tetragonal GaMnIr₂ in P4/mmm, No. 123
functional: r2SCAN meta-GGA
unsigned on-site spin magnetic moment (Mn, w/ SOC): 3.83 Bohr magnetons

cubic FeNa₄I₆F in F-43m, No. 216
functional: r2SCAN+U+rVV10
unsigned on-site spin magnetic moment (Fe, w/ SOC): 3.92 Bohr magnetons

TaCrB4 in Immm
functional: r2SCAN meta-GGA
unsigned on-site spin magnetic moment (Cr, w/ SOC): 2.41 Bohr magnetons

triclinic InPbAg₂F₈ in P-1, No. 2
functional: r2SCAN meta-GGA
unsigned on-site spin magnetic moment (Ag, w/ SOC): 0.31 Bohr magnetons
total spin moment M_spin with spin–orbit coupling (SOC): 0.97 μB per formula unit